Calculated properties

Within PBEsol on HSE06 geometries, the V_N–H_i pair in h-BN (at the measured lattice, charge +1, spin 1/2, about Cs symmetry, nucleus: B with 3 N at 1.43 to 1.47 Å, 2.43 Å from the atom with the most spin, mean of 2 alike) (remark: this charge is never the stable one) is found to have an isotropic ¹¹B hyperfine coupling a of 10.9 MHz, an axial ¹¹B hyperfine coupling b (A∥ = a + 2b) of 1.52 MHz, a quadrupole coupling eQVzz/h of ¹¹B of 3.36 MHz and a net spin on the atom (in its Voronoi cell) of 0.011 electrons.
Within DD-PBE0 on HSE06 geometries, the B_C–B_C pair in 4H-SiC (4H polytype, charge +1, spin 1/2, on the quasi-cubic site of C and the quasi-cubic site of C, about C1 symmetry, nucleus: B with 4 Si at 1.94 to 2.12 Å, part of the defect, 2.68 Å from the atom with the most spin) (remark: probably depends on the cell's size) is found to have an isotropic ¹¹B hyperfine coupling a of 6.66 MHz, an axial ¹¹B hyperfine coupling b (A∥ = a + 2b) of 7.14 MHz, a quadrupole coupling eQVzz/h of ¹¹B of 2.78 MHz and a net spin on the atom (in its Voronoi cell) of 0.084 electrons.
The B_Si–Mg_Si pair in alpha-quartz SiO2 (charge -2, spin 1/2, about C1 symmetry, nucleus: B with 4 O at 1.44 to 1.47 Å, part of the defect, 1.47 Å from the atom with the most spin) was studied in HSE06 (remark: in a test radical the isotropic part was over 25% off the all-electron value), where its isotropic ¹¹B hyperfine coupling a equals -20.8 MHz and its axial ¹¹B hyperfine coupling b (A∥ = a + 2b) equals 4.03 MHz.